Simulation summary

DD-r²SCAN gives a H–vacancy defect pair (H_i–V_As) in zinc-blende gallium arsenide in No. 216 (net spin 1 μB at charge -1 and 0 μB at charge -2) (remark: one charge is never the lowest (negative U); the same atoms are lower as another defect; one vibration describes it poorly; from an extrapolated curve; such barriers missed their lab check, and real ones can be far lower) a Marcus activation energy for electron capture by the defect in charge state -1 of 0.03 eV, a classical hole-capture energy barrier from the crossing of the configuration-coordinate curves, initial charge -2 of 0.76 eV and a Marcus barrier for hole capture in charge state -2 of 0.06 eV.